We ran hybrid DFT (HSE06) on SrMo2O2(P2O7)2 (P21/c) and found that its mean free path above which phonons carry half of the heat at 300 K (Boltzmann transport, HSE06) is 18.6 nm and its proportion of heat-carrying phonon scattering due to 4-phonon interactions at 300 K (Peierls-Boltzmann equation, HSE06 hybrid functional) is 20.3 %.

When monoclinic Cu₂CdGeTeS₃ (Cm) is calculated with HSE06 with spin-orbit coupling, the difference between the direct and fundamental band gaps (HSE06+SOC) is 0.00 eV and the HSE06 energy gap without minus with spin-orbit interaction is 0.05 eV.

We ran r²SCAN+U on Ba2MgMoO6 (Fm-3m) and found that its formation energy from the elements is -2.87 eV per atom.

We ran DFT (r2SCAN) on cubic Mg₂AgIn (Fm3̄m) and found that its magnetization M is 0.00 Bohr magnetons per atom.